1. WPN in No. 62, (100) facet: r²SCAN specific surface energy 1.56 J m⁻²
2. hexagonal magnesium diboride, face: (0 0 1): r2SCAN+rVV10 {0001} Wulff area fraction 0.0 %
3. Pd2RhCa3Sr3 in No. 174: r²SCAN bulk modulus B 37 GPa
4. AlGaHf2 in No. 123: r²SCAN V/N 18.3 A^3/atom
5. In6Ag7TlCs14Cl42 in No. 148: HSEsol magnetic moment 0.00 Bohr magnetons per atom
6. TaO2I in Cmcm: r²SCAN shear modulus G 33 GPa, elastic modulus (E) 81 GPa
7. Ta2HfB2C2 in No. 194: r²SCAN theoretical density 13.16 g cm⁻³, energy relative to competing phases -13 meV per atom, cohesive energy E_c 8.00 eV per atom, Fermi-level density of states 0.09 per eV per atom
8. Al4GaRu4Ge in No. 99: r²SCAN theoretical density 7.97 g cm⁻³, energy relative to competing phases 19 meV per atom, cohesive energy E_c 5.25 eV per atom, Fermi-level density of states 0.13 per eV per atom
9. Ga3Pt8Y3 in No. 221: r²SCAN magnetic moment 0.00 Bohr magnetons per atom
10. c-Zr3N4 in I-43d, (100) surface: r²SCAN (remark: on (100), C next to Zr, H to N and Zr) activation barrier E_a for dissociative adsorption of CH4(g) calculated with the r2SCAN functional 0.32 eV, kinetic barrier to dissociation of surface-bound CH4 with the r2SCAN meta-GGA 0.62 eV, transition-state (TS) energy for CH4 splitting at the r2SCAN level 0.32 eV
11. Ni2CaSi2 in No. 139, (102) facet, no spin: r²SCAN specific surface energy 1.42 J m⁻²
12. copper zinc silicon selenide (Cu2ZnSiSe4) in No. 82: r²SCAN V/N 21.1 A^3/atom
13. Cu3Ga2W2O12 in Pn-3, (100) surface: r2SCAN+U E_vac − E_VBM 6.51 eV
14. AgAu3Sc4O8 in P63/mmc: r2SCAN with spin-orbit coupling Rashba contribution to the spin texture at the conduction band edge (r2SCAN) 0.00 %, r2SCAN VBM valley splitting 0.000 meV
15. Ti16N17 in No. 87, (210) facet: r2SCAN+rVV10 specific surface energy 1.86 J m⁻²
16. ThBe2Ba2O6 in No. 12: r²SCAN bulk modulus B 94 GPa